Computed values

## KNa₂P [No. 59]
GGA-PBEsol results
lowest optical phonon frequency at Γ (imaginary shown as negative): 48.20 cm⁻¹

## KCa₂InCl₆ [No. 146], keeping the KCa₂InBr₆ lattice
GGA-PBEsol results
lowest optical phonon frequency at Γ (imaginary shown as negative): 12.35 cm⁻¹
mean clamped-ion dielectric constant: 2.787
isotropically averaged refractive index n(λ → ∞): 1.669
n_e − n_o: -0.007

## SiGe7 [P-4m2], -3% uniaxial strain along [110]
GGA-PBEsol results
lowest optical phonon frequency at Γ (imaginary shown as negative): 66.13 cm⁻¹

## HgZn₃Se₂Te₂ [No. 8]
r²SCAN results
lowest optical phonon frequency at Γ (imaginary shown as negative): 25.19 cm⁻¹

## ScBiSb2Se2Te4 [Pm]
r2SCAN+D3(BJ) results
lowest optical phonon frequency at Γ (imaginary shown as negative): 39.08 cm⁻¹

## GaBiS₄ [No. 65]
r²SCAN results
lowest optical phonon frequency at Γ (imaginary shown as negative): -91.06 cm⁻¹

## beta-Sn [No. 141], under uniaxial strain of +1.5% in the [100] direction, other dimensions fixed
optB88-vdW results
lowest optical phonon frequency at Γ (imaginary shown as negative): 38.60 cm⁻¹

## Ir₇Cd [No. 225]
GGA-PBEsol results
lowest optical phonon frequency at Γ (imaginary shown as negative): 69.39 cm⁻¹
electron-phonon coupling strength λ: 0.470
electron mean free path at room temperature: 5.920 nm